With r2SCAN, we obtain for Hf6MoZn5 in Cmmm, no. 65 a magnetic moment per atom of 0.00 μ_B/atom.